First-principles data

DFT (r2SCAN) gives Ti₃AlC (Pm3̄m) (biaxially strained by -0.75% in the (001) plane) a bulk resistivity × MFP, c direction of 15.27 10⁻¹⁶ Ω m², an energy relative to the unstrained structure of 1.954 meV/atom and an average in-plane stress (σxx + σyy)/2 (tensile > 0) of -2.947 GPa.
DFT-PBEsol gives Hf₂Ni (I4/mcm) a bulk resistivity × MFP, c direction of 19.91 10⁻¹⁶ Ω m².
RPBE predicts that AlB2-type TiB2 (P6/mmm) (-4.5% biaxial strain in the (0001) plane) has a bulk resistivity × MFP, c direction of 22.74 10⁻¹⁶ Ω m², an energy relative to the unstrained structure of 79.68 meV/atom and an average in-plane stress (σxx + σyy)/2 (tensile > 0) of -34.98 GPa.
DFT (r2SCAN) gives RuCu₂Al (P3̄m1) (at the lattice parameters of AgCu₂Al) a bulk resistivity × MFP, c direction of 11.24 10⁻¹⁶ Ω m².
DFT-PBEsol predicts that rutile IrO₂ (at 3 gigapascals) has a bulk resistivity × MFP, c direction of 15.38 10⁻¹⁶ Ω m².
DFT (r2SCAN) gives Pt₂In₃ (P3̄m1) a bulk resistivity × MFP, c direction of 28.09 10⁻¹⁶ Ω m².
DFT-PBEsol gives PtCuAl₃ (P3m1) (at the lattice parameters of CoCuAl₃) a bulk resistivity × MFP, c direction of 17.65 10⁻¹⁶ Ω m².
DFT-PBEsol gives LaRhSi3 (I4mm) (on the lattice of LaRhGe3) a bulk resistivity × MFP, c direction of 19.23 10⁻¹⁶ Ω m².
DFT-PBEsol predicts that Nb2MoN3 (P-6m2) has a bulk resistivity × MFP, c direction of 16.52 10⁻¹⁶ Ω m².
DFT-PBEsol gives Lu (P6₃/mmc) (at 8 gigapascals) a bulk resistivity × MFP, c direction of 5.309 10⁻¹⁶ Ω m².
DFT (r2SCAN) gives alpha-Ta₂C (at 3 gigapascals) a bulk resistivity × MFP, c direction of 19.57 10⁻¹⁶ Ω m².
DFT-PBEsol gives Li₃Al₂ (R3̄m) (at the lattice parameters of Li₃In₂) a bulk resistivity × MFP, c direction of 20.84 10⁻¹⁶ Ω m².